Calculated properties

Formula; System; Functional; Remark; Gallium-71 quadrupolar coupling C_Q [MHz]
InGaZnO4 (amorphous, quench rate = 3 K/ps); "Ga atom (bonded to 4 O; 2.99 Å from the defect) at an O vacancy holding one H (charge -1; as H on metal; the missing O was bonded to 2 Ga and 1 Zn; nearest metals Ga at 1.6 Å, Zn at 1.7 Å, Ga at 2.1 Å, Ga at 3.1 Å and Zn at 3.5 Å)"; LAK on r2SCAN geometries; "such values missed their lab check; a learned potential made the glass; it may ionize in a larger cell; metals trap two of the electrons, and in HSE06 such forms are almost never as stable as charge +1"; -14.4